{"compound": "CuAu3Ag6", "space_group": "C2", "method": "DFT (PBEsol)", "theoretical band gap E_g [eV]": 0.00}
{"compound": "Rh2CoAl", "space_group": "P3m1", "system": "(11-20) surface, film 4.0 angstroms in thickness", "method": "r2SCAN meta-GGA", "mean nearest-neighbour (NN) spacing [Å]": 2.411, "vertical distance between the film's topmost and bottommost nuclei [Å]": 2.864, "separation of the closest pair of atoms [Å]": 2.224}
{"compound": "Mg3Si2", "space_group": "P4/mbm", "system": "Ge_Si center, on 1 of 16 sublattice sites", "method": "DFT (PBEsol)", "DOS within ~0.4 eV of E_F [states/eV per atom]": 0.292}
{"compound": "Ir4Zn5", "space_group": "I4/mmm", "system": "(110) surface, film 16.9 angstroms in thickness", "method": "HSE06 hybrid DFT", "workfunction [eV]": 5.08}
{"compound": "D019 Mg3Y", "system": "Al_Mg center, on 1 of 18 sublattice sites", "method": "HSE06 hybrid DFT", "DOS within ~0.4 eV of E_F [states/eV per atom]": 0.573}
{"compound": "KN3", "space_group": "R-3m", "method": "DFT (PBEsol)", "C13 [GPa]": 17.42, "C33 [GPa]": 52.30, "C44 [GPa]": 2.27, "Poisson's ratio (Hill)": 0.395, "longitudinal sound speed in the polycrystalline material [km s⁻¹]": 3.807, "v_t (polycrystal) [km s⁻¹]": 1.588}
{"compound": "Al7As3Sb4", "space_group": "R3m", "system": "neutral Sb vacancy (site 3 of 4), 42-atom cell, from the pure elements", "method": "HSE06 hybrid DFT", "remark": "doubtful: it includes the strain energy of another functional's geometry", "E_form [eV]": 3.66}
{"compound": "TaPt2SSe5", "space_group": "Cm", "method": "r2SCAN+D3(BJ)", "average volume per atom [Å^3/atom]": 21.9}